Simulation summary

Crystal	Space group	Case	Theory	Result
CuNiGaAl	P4mm	on the lattice of PdNiGaAl	MS0	density of states within about 0.2 eV of the Fermi level 0.239 states/eV per atom; mean Fermi velocity 8.750 10⁵ m/s
elemental silicon (Si)	Ia-3	-0.8% (001) biaxial strain	Stillinger-Weber (force field)	energy relative to the unstrained cell 0.667 meV/atom; mean in-plane stress, positive in tension -0.730 GPa
Ga8TeSe7	P3m1	uniaxially strained by -1.5% along [11-20]	PBEsol+D3	theoretical band gap 0.5 eV
ditantalum silicide (Ta2Si)	I4/mcm	-	vdW-DF-C09	density of states within about 0.2 eV of the Fermi level 0.580 states/eV per atom